Zr4SnPN2 [P-6m2], (11-20) surface, 8.3 Å film by DFT (PBEsol) → DOS within ~0.2 eV of EF 0.504 states/eV per atom
Ba1 O3 Ti1 [C222₁], point defect Ni(Ti) (site 1 of 2), 1 of 6 replaced by hybrid DFT (HSE06) → substitution energy 8.97 eV
TaNi5 [P2/m] by AM05 → DOS within ~0.4 eV of EF 0.896 states/eV per atom
Ag2 In5 Sr1, (010) thin film, film thickness ~12 Å, plane indexed on the ordered lattice by hybrid DFT (HSE06) → calculated band gap Eg 0.00 eV